Simulation summary

compound  symmetry  case  theory  remark  result
gas-phase reaction GeCl3(StBu) → GeCl3 + StBu  -  -  r2SCAN-D4//PBE0-D3(BJ)  not checked against measurements  BDE at 298 K 282.5 kJ mol⁻¹
gas-phase reaction HfCl3(OAc) → HfCl3 + OAc  -  -  a collision-limit estimate on ωB97M(2)//PBE0-D3(BJ)  not checked against measurements  common logarithm of an upper bound on the high-pressure-limit rate constant in s⁻¹ at 200 °C -41.4; common logarithm of an upper bound on the high-pressure-limit rate constant in s⁻¹ at 300 °C -30.8; common logarithm of an upper bound on the high-pressure-limit rate constant in s⁻¹ at 400 °C -23.4
HF adsorbed on the bare (111) surface of Si in a (2×2) adatom plus rest-atom reconstruction  -  coverage 0.65 per nm², reacted: split into F (on Si) and H (on Si), 1 F-H bond opened  ωB97M-V//r2SCAN+rVV10  the same calculation in r2SCAN+rVV10 missed its lab check; other products may be lower  reactive chemisorption energy, gas-phase reference (negative = exothermic) -2.85 eV
gas-phase dissociative attachment (e + RuF(NH2) → NH2 + RuF⁻)  -  -  ωB97M-V//ωB97X-D3(BJ)  not checked against measurements  thermochemical onset at 0 K 2.07 eV
Ni(CH2CHCH2)2(a) → Ni(CH2CHCH2)(a) + CH2CHCH2(a), NiSi(111), Ni/Si termination  -  -  rev-vdW-DF2  -  TS Ni···C distance (bond cleavage) 2.45 angstrom; rigid-slab imaginary frequency at the first-order saddle point, given as a positive number 201 cm⁻¹; q_ads(TS), net Bader charge -1.58 e; zero-point energy contribution to the forward activation barrier -0.06 eV
La,Sc-codoped polar orthorhombic (Pca2_1) Hf0.5Zr0.5O2 with La on 3.12% and Sc on 3.12% of the cation sites and compensating vacancies on 1.56% of the O sites  -  stress-free, Hf15Zr15LaScO63 SQS supercell, one configuration  DFT-PBEsol  not checked against measurements  B_H 204 GPa; Hill average of the shear modulus, μ_H 101 GPa
Rh  #225  Al-C pair (Al on Rh's site and interstitial C), 108-site cell, d_pair = 3.36 Å, 3 host neighbors in common, CN(C–Rh) = 6  DFT-r2SCAN  not checked against measurements  E_b (positive if bound) 0.111 eV
single Cl atom inserted into amorphous Ti37Al27C36  -  ensemble average over cells, no zero-point contribution  RPBE on rescaled r2SCAN geometries  not checked against measurements; a site's energy may be too low, if the glass itself settled; a most stable site has a host atom moved to another place, and a lower one may have been missed; a learned potential made the glass  solution energy per atom at the most stable site relative to Cl2 gas -0.18 eV
unsupported 6-cation-layer (010) slab cleaved from ferroelectric o-ZrO2 (Pca21)  -  polar direction c, strained +3% along both in-plane directions, no surface passivation  r2SCAN+rVV10  this method missed its lab check; it may have no barrier to the lower form; only metastable  percentage change from bulk in the separation of cation layers 1 and 2 (labelled from the surface inwards, mean of upper and lower faces) -5.4 %; percentage change from bulk in the separation of cation layers 2 and 3 (labelled from the surface inwards, mean of upper and lower faces) 0.7 %; percentage change from bulk in the separation of cation layers 3 and 4 (labelled from the surface inwards, mean of upper and lower faces) -2.2 %
gas-phase dissociative ionization e⁻ + SiH(vinyl) → SiH + C2H3⁺ + 2 e⁻  -  -  B2GP-PLYP-D3(BJ)//ωB97X-D3(BJ)  not checked against measurements  thermochemical onset at 0 K 12.17 eV
hydrogenated a-SiCN containing 39 atom % H (Si36N22C28H54 supercell)  -  reaction Si-H + HF → Si-F + H2 of one molecule with one Si-H bond, at one 1.5 Å bond picked for a low product, with the attacked Si bonded to 1 H, 2 N and 1 C, and the leaving H to 1 Si  rev-vdW-DF2 on r2SCAN+rVV10 geometries  barely checked against measurements; the glass is a bond-switching model; probably about 0.2 eV too low, to judge by coupled cluster on molecules  transition-state energy relative to the gas-phase molecule and pristine glass 1.00 eV; activation energy relative to the molecule's lowest-energy state next to the bond 1.38 eV
Ga2O3  C2/m  (001) surface, β-gallia-type structure, axes b < c < a, β = 104°, 17.0 Å slab, relaxed in the 1×1 cell, cut between atomic planes 0.71 Å apart, with O outermost on both sides  DFT-r2SCAN  may depend on the slab's thickness; may be a surface state  ionization potential (IP) of the highest occupied state 7.06 eV
CHNH2 adsorbed on the Si-terminated (10-11) surface of hexagonal MoSi2  -  -  rev-vdW-DF2  -  net Bader charge of the adsorbate -1.10 e; ΔΦ (after minus before adsorption) at one adsorbate per 1.07 nm² -0.78 eV; highest adsorbate normal-mode frequency (harmonic approximation) 3355 cm⁻¹
SiOCH model surface of methylated a-SiO2 (2.8 Si-CH3/nm², 1.4 OH/nm²)  -  reaction Ru(chd)(CO)3 → Ru(chd)(CO)2* + CO (Ru(chd)(CO)3 = tricarbonyl(1,3-cyclohexadiene)ruthenium) at a full inhibitor layer of (dimethylamino)trimethylsilane (bound by SiMe3(NMe2) + H* → SiC3H9* + C2H7N; 0.7 per nm²), 1.45 nm² surface unit cell, gas-phase pressure of 10 Pa  transition-state theory on HSE06-D3(BJ)//r2SCAN+rVV10  not checked against measurements; one patch of a glass that a learned potential made; the slab may have a lower form; with estimated vibrations  Arrhenius activation energy of the reaction from the adsorbed state at 250 °C 1.70 eV; log10 of the first-order rate constant for reaction of the adsorbed species, in s⁻¹, at 250 °C -3.7; base-10 logarithm of the reactive sticking coefficient, 250 °C -16.3
N_O in amorphous In-Ga-Zn-O (In:Ga:Zn = 2:1:1)  -  where the host O had bonds of 1.84 Å to Ga, 1.86 Å to Zn and 2.14 Å to In  DFT-r2SCAN  a learned potential made the glass; not checked against measurements, and a related check on crystals missed; one site in one model  O vacancy filling energy relative to ½N2 (q = 0 empty, q = -1 filled, E_F at the CBM, negative if exothermic) 0.24 eV; O vacancy filling energy relative to ½N2 (q = +2 empty, q = -1 filled, E_F at the CBM, negative if exothermic) 1.14 eV
6-atom Al cluster on the Ag(111) surface  -  most stable three-dimensional or standing geometry  r2SCAN+rVV10  -  shortest Al-Al distance in the cluster 2.60 angstrom; d_min(Ag_surf) 2.51 angstrom; total Bader charge of the cluster 2.83 e; Hirshfeld net spin population N↑ − N↓ of the cluster 0.0 μ_B; adhesion energy relative to the free cluster frozen in its supported geometry (positive = bound) 8.74 eV
bare Co(0001)  -  surface Co atom (bonded to 9 Co, and to Ga of the adsorbate; level with the adsorbate-free surface's top heavy atom; one of 3 alike) beside reacted GaEt3 (split into C4H10Ga (on Co) and C2H5 (on Co)), coverage 1.19 per nm²  PBEsol ΔSCF on r2SCAN+rVV10 geometries  its lab check passed, but had no case like this; its calibration, in a metal, may not carry over; other products may be lower; about the mean of a spin-split line  Co 2p3/2 core-level binding energy relative to E_F (calibrated against one experimental peak) 778.19 eV
pyrite-type AuSb2  -  r2SCAN-optimized geometry  DFT-r2SCAN  -  resistivity–mean free path product, constant-λ approximation 16.6 ×10⁻¹⁶ Ω m²
gas-phase dissociative ionization e⁻ + APTES → Si(OEt)3⁺ + NH2CH2CH2CH2 + 2 e⁻  -  parent molecule: (3-aminopropyl)triethoxysilane  ωB97M-V//ωB97X-D3(BJ)  not checked against measurements  thermochemical onset at 0 K 9.83 eV
reaction MoO(acac)2* → MoO(acac)* + acac* on Mo(110)  -  acac: acetylacetonate  harmonic transition-state theory on RPBE//rev-vdW-DF2  the barrier may be far too high, as the path may not begin at the reactant's lowest pose  log₁₀ of the forward rate constant k_f (s⁻¹) at 200 °C 11.1; log₁₀ of the forward rate constant k_f (s⁻¹) at 300 °C 11.6; log₁₀ of the forward rate constant k_f (s⁻¹) at 400 °C 12.0; log10(k_rev/s⁻¹) at 300 °C, per site at unit coverages 0.6
gaseous dicobalt hexacarbonyl tert-butylacetylene (CCTBA)  -  O atom (bonded to C; one of 6 alike), molecule in isolation  r2SCAN on r2SCAN+rVV10 geometries  -  net Bader charge of the oxygen atom in the ground state -1.15 e; Q_Bader of O (final state, incl. core-hole charge) -0.68 e; max–min spread in initial-state O 1s chemical shifts among like atoms 0.14 eV
AlCl3 adsorbed on amorphous Si2N2O with 1.7 NH2, 3.4 OH and 3.4 NH per nm²  -  coverage 0.85 per nm², intact  rev-vdW-DF2//r2SCAN+rVV10  not checked against measurements; one small patch, and a learned potential made the glass; the surface is metastable, as it has a lower form; a bond of the surface opens  adsorption energy E_ads, with ½ E(Al2Cl6) as the adsorbate reference -1.50 eV
the aqueous cleavage of the Ge-Ge bond of Ge(GeH3)3-GeH3 (a cluster model of germanium) by HF2⁻  -  3 further explicit waters, etchant at 1 mol/L, direct path with no adduct  PBE0-D3(BJ)/SMD//B3LYP-D4  this method missed its lab check; ωB97M-V's barriers for Ge and SiGe are far above those from measured etch rates  effective activation Gibbs energy at 25 °C (maximum rise above the lowest preceding minimum, reactants included) 176.1 kJ mol⁻¹; log10 of the per-bond transition state theory rate in s⁻¹ at 25 °C in 1 M etchant -18.1
4H-SiC(000-1) with each surface C atom singly terminated by hydrogen  -  band of the C-H stretch of CH bonded to three Si (12 modes per cell), 1.0 nm² per periodic cell  DFT-PBEsol  -  average length of the stretching bonds 1.111 angstrom